Crystal & Space group & Case & Theory & Remark & Result \\
\hline
α-quartz SiO2 & P3221 & B on Si's site next to interstitial Cu, charge 0, C1 symmetry, local vibrational mode: the highest of 4, mostly of atoms other than the defect's B, in a phonon gap & r²SCAN & its lab check passed, but had no case like this & harmonic wavenumber 1023 cm-1 \\
otherwise H-covered Si(001)-2×1 & - & band of the Si-H stretch of SiH2 bonded to C and Ge (2 modes per cell) at the reacting site after the step SiH3CH3(g) → SiH2CH3* + H* (at the two atoms of one dimer (bare Ge and bare Ge)), 2.4 nm² cell & r2SCAN+rVV10 & the product may have lower forms & harmonic wavenumber (intensity-weighted mean) 2185 cm-1; anharmonic wavenumber (Morse estimate) 2107 cm-1; harmonic wavenumber with D in place of H 1570 cm-1 \\